Calculated properties

Compound, System, Theory, Remark, Result
polar o-ZrO₂ co-doped on the cation sublattice with Ba (6.25%) and Ta (12.5%), "stress-free, one quasi-random Zr26Ta4Ba2O64 cell, single domain, axis 1 the long one and 3 along the polarization as counted from fluorite", r²SCAN+rVV10, not checked against measurements, "d33 -2.0 pm/V; d31 -5.0 pm/V; d32 -4.8 pm/V; d15 -4.3 pm/V; d24 7.2 pm/V; substrate-clamped piezoelectric response d33,f along c -5.08 pm/V"
Ti2/Rh(111), -, DFT-PBEsol, "the same calculation in r2SCAN+rVV10 missed its lab check; reactions weren't searched for, so a lower one may exist", energy of the configuration with broken surface bonds relative to the lowest-energy intact one -0.34 eV
gaseous MnCp(CO)(NCMe), name: (acetonitrile)(carbonyl)(cyclopentadienyl)manganese, PBE0-D3(BJ)//ωB97X-D3(BJ), "the singlet is spin-contaminated, so the true gap is probably about twice this; a ground state's spin is unsure", Eel(S = 0) − Eel(S = 1) 0.38 eV
"Si(100)-(2×1), with one H on each dimer atom", "reaction Si-H* + FeCp2 → Si-Fe(C5H5)* + CpH (ligand exchange on a hydrogen-ended surface), 1.18 nm² cell", transition-state theory on rev-vdW-DF2//r²SCAN+rVV10, not checked against measurements; a spin crossing wasn't calculated; the products lie above the transition state, "log10 k (s⁻¹) for barrier crossing from the adsorbed state, 100 °C -12.6; log10 k (s⁻¹) for barrier crossing from the adsorbed state, 200 °C -7.1; log10 k (s⁻¹) for barrier crossing from the adsorbed state, 300 °C -3.5; log10 k (s⁻¹) for barrier crossing from the adsorbed state, 400 °C -1.0"